DFT results

| crystal | symmetry | method | energy of formation [eV/atom] |
|---|---|---|---|
| SrPd3P | #99 | DFT (r2SCAN) | -0.84 |
| ordered CaSe0.25S0.75 | #13 | DFT (r2SCAN) | -2.42 |
| Nb5Mn | P4/mmm | DFT (r2SCAN) | 0.04 |
| Ba2ThPoO6 | R-3 | DFT (r2SCAN) | -2.79 |
| Ba5In2Sn5 | #12 | DFT (r2SCAN) | -0.66 |
| C10H16Br4Se | #15 | r2SCAN+rVV10 | -0.13 |
| LaAl | #63 | DFT (r2SCAN) | -0.47 |
| KHgAs | P63/mmc | r2SCAN+rVV10 | -0.45 |
| Rb4KPu3O12 | #229 | DFT (r2SCAN) | -2.48 |
| LaFe2Si | #160 | DFT (r2SCAN) | -0.26 |
| CaNi4Si4 | #87 | DFT (r2SCAN) | -0.53 |
| Mn3FeB4 | #6 | DFT (r2SCAN) | -0.42 |